At the LAK on r2SCAN geometries level, a Ga atom (bonded to 4 O; 3.80 Å from the defect) at an O vacancy holding two H (charge 0; as two H on metals; the missing O was bonded to 3 In and 1 Zn; nearest metals In at 1.8 Å, Zn at 2.0 Å, In at 2.2 Å, In at 2.6 Å and Ga at 3.5 Å) in amorphous InGaZnO4 (remark: such values missed their lab check; a learned potential made the glass; includes a lasting rearrangement of the glass) shows a gallium-71 quadrupolar coupling C_Q of 11.4 MHz.